First-principles data

hydroxylated monoclinic HfO2(-111), with 2.3 terminal OH and 2.3 bridging OH per nm², band of the antisymmetric Ga-C stretch of CH2 bonded to C and Ga (one mode per cell) at the reacting site after the step O-H* + GaEt3 → O-GaEt2* + C2H6, 1.3 nm² cell; rev-vdW-DF2 (remark: such values missed their lab check in r2SCAN+rVV10; the product may have lower forms); harmonic frequency 548 1/cm
Q³ α-cristobalite SiO2(101) surface (4.9 SiOH nm⁻²), band of the O-H stretch of weakly hydrogen-bonded OH bonded to Si (the 2nd highest in wavenumber of 3 such; one mode per cell) at the reacting site after the step Hf-O-H* + ZrCl4 → Hf-O-ZrCl3* + HCl (earlier: HfCl4 binds at O-H and loses Cl as HCl, then H2O replaces the grafted group's Cl with OH, releasing HCl (three times)), cell area 1.6 nm²; r²SCAN+rVV10 (remark: such values missed their lab check in r2SCAN+rVV10; the product may have lower forms); harmonic frequency 3695 1/cm; harmonic wavenumber after deuteration (H → D) 2690 1/cm
adsorbate-free amorphous InGaZnO4, band of the Al-O stretch of O bonded to Al and Ga (mixed with the Ga-O stretch of O bonded to Al and Ga; one mode per cell) at the reacting site after the step AlMe2* → AlMe* + Me* (earlier: AlMe3 monomer dissociates at its bond to Me), cell area 1.2 nm²; DFT (PBEsol) (remark: such values missed their lab check in r2SCAN+rVV10; one small patch, and a learned potential made the glass; the product may have lower forms); harmonic frequency 922 1/cm
cubic Y2O3 (space group Ia-3), Al on Y's site, charge -1, C1 but nearly C2 symmetry, local vibrational mode: the only one found about its light atoms, mostly of atoms other than the defect's Al; DFT (r2SCAN) (remark: its lab check passed, but had no case like this; may lie within the host's longitudinal optical band); harmonic vibrational frequency 636 1/cm
β-phase Si3N4 (0001) surface with areal densities of 6.0 NH2/nm² and 6.0 NH/nm², band of the Si-N stretch of NH2 bonded to Si (one mode per cell) at the reacting site after the step N-H* + SiH3(NiPr2) → N-SiH3* + HNiPr2, cell area 1.5 nm²; rev-vdW-DF2 (remark: such values missed their lab check in r2SCAN+rVV10; the product may have lower forms); harmonic frequency 814 1/cm
H-terminated Si(100)-(2×1) (one H per dimer atom), band of the bend of CH bonded to two C and Ru (mixed with the C-C stretch of CH bonded to two C and Ru; wag of CH2 bonded to two C; the highest in wavenumber of 5 such; one mode per cell) at the reacting site after the step Si-H* + Ru(EtCp)(dmpd) → Si-Ru(EtCp)* + Hdmpd (dmpd = 2,4-dimethylpentadienyl), cell area 1.2 nm²; DFT (PBEsol) (remark: the product may have lower forms); harmonic frequency 1289 1/cm
zinc-blende SiGe (space group F-43m), B on Si's site next to interstitial O, an ordered alloy, charge -1, C1 but nearly Cs symmetry, local vibrational mode: the 2nd highest of 6, mainly a stretch of Ge-B; PBEsol at r²SCAN's lattice (remark: the structure may be metastable in r2SCAN); ω_harm (64-site cell, 1 k-point) 597 1/cm
3C-SiC (space group No. 216), boron–boron complex (B(Si)–B(Si)), 3C polytype, charge 0, Cs symmetry, local vibrational mode: the highest of 4, mainly a stretch of C-B; PBEsol at r²SCAN's lattice (remark: may lie within the host's longitudinal optical band); harmonic vibrational frequency 961 1/cm
hexagonal GaN, beryllium–zinc complex (Be(i)–Zn(Ga)), charge +1, Cs symmetry, local vibrational mode: the highest of 7; RPBE at r²SCAN's lattice; harmonic vibrational frequency 893 1/cm
zinc-blende GaP, oxygen–nitrogen complex (O(P)–N(P)), charge 0, Cs symmetry, local vibrational mode: the 5th highest of 5; DFT (r2SCAN); harmonic vibrational frequency 423 1/cm; harmonic wavenumber after ¹⁶O → ¹⁸O isotopic substitution of the defect's oxygen 404 1/cm
CaF2 (space group No. 225), yttrium–oxygen complex (Y(Ca)–O(F)), charge 0, C3v symmetry, local vibrational mode: the highest of 2, mainly a stretch of Y-O; PBEsol at r²SCAN's lattice; harmonic vibrational frequency 554 1/cm
clean Ge(001)-2×1, band of the bend of GeH bonded to three Ge (2 modes per cell) at the reacting site after the step SiH3CH3(g) → SiH2CH3* + H* (at the two atoms of one dimer (bare Ge and bare Ge)), 2.6 nm² cell; r²SCAN+rVV10 (remark: the product may have lower forms); mean harmonic wavenumber weighted by IR intensity 557 1/cm; harmonic wavenumber after deuteration (H → D) 398 1/cm
quartz-type GeO2, silicon–silicon complex (Si(Ge)–Si(Ge)), charge 0, C1 symmetry, local vibrational mode: the 3rd highest of 16; PBEsol at r²SCAN's lattice (remark: its lab check passed, but had no case like this; may lie within the host's longitudinal optical band); harmonic vibrational frequency 1003 1/cm
pristine α-Al2O3(0001), band of the rock of CH3 bonded to Si (the lower in wavenumber of 2 such; one mode per cell) at the reacting site after the step SiMe2(NMe2)2 → SiMe2(NMe2)* + NMe2*, cell area 1.4 nm²; rev-vdW-DF2 (remark: such values missed their lab check in r2SCAN+rVV10; other bonds also changed, which the equation doesn't show; the product may have lower forms); harmonic frequency 755 1/cm
bare Mo(110), gain peak (mostly the umbrella of CH3 bonded to N) in the infrared difference spectrum (after less before, reacting groups only, field normal to the surface, 20 cm-1 line width) of the step NMe2* → NMe* + CH3* (earlier: NMe2 is adsorbed alone), 1.1 nm² cell; r²SCAN+rVV10 (remark: such values missed their lab check in r2SCAN+rVV10; the product may have lower forms); harmonic frequency 1415 1/cm